DFT results

triclinic In17Al6SbO36 in P1 by r²SCAN => magnetization M 0.0 Bohr magnetons per atom
orthorhombic PbSc2Se4 in Pnma by r2SCAN+rVV10 => density ρ 5.96 g/cm³, signed distance to the hull of all other phases (positive above) 5 meV/atom, atomization energy per atom 4.77 eV/atom [measured: PbSc2Se4 (orthorhombic): density = 5.9808 g/cm³ (calculated from X-ray cell)]
monoclinic Hg7Cd24NbTe32 in Cm by r2SCAN+rVV10 (remark: the magnetic order is undecided) => largest site-resolved magnetic moment 1.76 μB, spontaneous magnetization 0.02 T, Fermi-level spin polarization magnitude 75 %, energy of the lowest non-ferromagnetic order relative to the ferromagnetic state -1 meV per magnetic atom
monoclinic KRe2O4F7 in P2/c by r2SCAN+rVV10 => magnetization M 0.0 Bohr magnetons per atom